Au-Ag-In compound Au6AgIn3 (P21/m), (100) face, 8.2 Å thick layer
functional: MS0
work function: 4.35 eV

Mg-Pd-Zn compound MgPd2Zn (P4/mmm), (110) face, 6.2 Å thick layer
functional: LDA
remark: doubtful
density of states within about 0.2 eV of the Fermi level: 0.375 states/eV per atom

Ba-Au-Sn compound Ba3Au9Sn2 (C2/m), neutral missing Sn atom (VSn), 28-atom supercell
functional: optPBE-vdW
density of states within about 0.4 eV of the Fermi level: 0.373 states/eV per atom

CdHgAsBr (Pmma), isolated sheet, 1L nanosheet
functional: rVV10
energy of formation: -0.31 eV/atom

CoPt3 (Pm-3m), Au substituting for Pt, 1 in 24
functional: r²SCAN
lattice constant a: 3.876 Å
mean distance from the doped site to its 12 nearest neighbours: 2.763 Å
change in volume per atom: 0.504 %

gold silver antimonide (Au4Ag7Sb) (C2/m), (110) face, 11.2 Å thick layer
functional: PBEsol
density of states within about 0.2 eV of the Fermi level: 0.275 states/eV per atom

manganese aluminum (MnAl) (Pm-3m), Pt replacing Mn (PtMn), dopant: Pt, 25%
functional: r²SCAN
remark: doubtful: the k-mesh, or the interpolation on it, may be too coarse
change in volume per atom: 1.629 %

Ta-Nb compound TaNb2, (001)-cut slab, approx. thickness 10 Å, V instead of the outermost Nb
functional: SCAN+rVV10
work function: 3.69 eV